First-principles data

lithium thallium sulfide (LiTlS) (R$\bar{3}$m) by HSE06 with spin-orbit coupling where it matters, averaged at 300 K, over all directions → mean hole mass in HSE06 0.48 mₑ
ordered W$_{0.5}$Mo$_{0.5}$Te$_{2}$ (P$\bar{6}$m2), carriers: holes by HSE06 with spin-orbit coupling where it matters, averaged at 300 K, over all directions → mean hole mass in HSE06 0.58 mₑ
zinc aluminum tin nitride (ZnAl$_{2}$SnN$_{4}$) (I$\bar{4}$) by HSE06 with spin-orbit coupling where it matters, averaged at 300 K, over all directions → mean hole mass in HSE06 1.25 mₑ
silver mercury vanadium oxide (Ag$_{3}$HgVO$_{4}$) (P1), carriers: holes by HSE06 with spin-orbit coupling where it matters, averaged at 300 K, over all directions → mean hole mass in HSE06 0.75 mₑ
BeGeIn$_{2}$N$_{4}$ (I$\bar{4}$) by HSE06 with spin-orbit coupling where it matters, averaged at 300 K, over all directions → mean hole mass in HSE06 0.84 mₑ
Mg3As2 (P42/nmc) by HSE06 with spin-orbit coupling where it matters, averaged at 300 K → mean hole mass in HSE06 1.14 mₑ
Sr3GeO (Pnma), carriers: both by HSE06 with spin-orbit coupling where it matters, averaged at 300 K → mean hole mass in HSE06 0.30 mₑ
wurtzite GaN (P63mc) by HSE06 with spin-orbit coupling where it matters, averaged at 300 K, over all directions → mean hole mass in HSE06 1.48 mₑ [expt.: hole mass 0.6 m_e (hexagonal, 298 K)]